Task: estimate the the study of a defect in HSE06 (with r²SCAN's lattice and size correction) result for interstitial Cl in In6WO12 (R-3).
Answer: defect's donor level by HSE06, below the conduction-band bottom 2.10 eV, defect's acceptor level by HSE06, above the valence-band top 1.66 eV and defect's deepest level by HSE06, from the nearer band edge 1.66 eV